Computed values

ScInGaAlO6 [R3], (0001) biaxial strain, ε = +3% by DFT (PBE) → E(ε) − E(0) 22.76 meV per atom, half-trace of the in-plane stress tensor (compression negative) 11.14 GPa
ScInSi2O7 [C2], (001) biaxial strain, ε = -2% by DFT (PBEsol) → E(ε) − E(0) 6.953 meV per atom, half-trace of the in-plane stress tensor (compression negative) -4.550 GPa
cobalt(II,III) oxide [Fd-3m], (111) biaxial strain, ε = +2.4% by DFT (PBEsol) (remark: doubtful) → E(ε) − E(0) 10.88 meV per atom
Ni3AgCu2Bi2 [Pmm2], -0.8% uniaxial strain along [010] by SevenNet-0 (machine-learned potential) (remark: doubtful: it relaxed to a cell whose proportions differ from the given one's by over 8%) → E(ε) − E(0) 0.126 meV per atom, uniaxial stress (tension positive) -0.299 GPa
Mo4S3Se5 [P3m1], +1.6% biaxial strain in the (0001) plane by MACE-MPA-0+D3(BJ) (machine-learned potential) → E(ε) − E(0) 7.662 meV per atom, half-trace of the in-plane stress tensor (compression negative) 3.802 GPa
ScGa2AlN4 [P-42m], (001) biaxial strain, ε = +1% by PET-OMAD-S (machine-learned potential) → E(ε) − E(0) 1.569 meV per atom, half-trace of the in-plane stress tensor (compression negative) 2.057 GPa
In2AlGaO6 [R3], (0001) biaxial strain, ε = -1% by revPBE → E(ε) − E(0) 2.807 meV per atom, half-trace of the in-plane stress tensor (compression negative) -4.025 GPa
nitinol [P4/nmm], +3% biaxial (001) strain at constant perpendicular cell length by PET-OMAD-S (machine-learned potential) → E(ε) − E(0) 22.00 meV per atom, half-trace of the in-plane stress tensor (compression negative) 8.382 GPa
wurtzite zinc selenide, (10-10) biaxial strain, ε = -2.4% by PBEsol+D3 → E(ε) − E(0) 8.574 meV per atom, half-trace of the in-plane stress tensor (compression negative) -2.646 GPa
KY2AgO4 [C2/m], -2.4% biaxial (010) strain at constant perpendicular cell length by DFT (PBEsol) → E(ε) − E(0) 13.44 meV per atom, half-trace of the in-plane stress tensor (compression negative) -6.110 GPa
Mg2CdZnO4 [Pm], +3.38% shear strain between [001] and [010] by PET-MAD-S 1.6 (machine-learned potential) → E(ε) − E(0) 1.526 meV per atom, shear stress σs 1.119 GPa
Al6PAs3Sb2 [P3m1], (10-10) biaxial strain, ε = -0.8% by SevenNet-l3i5 (machine-learned potential) → E(ε) − E(0) 1.078 meV per atom, half-trace of the in-plane stress tensor (compression negative) -0.862 GPa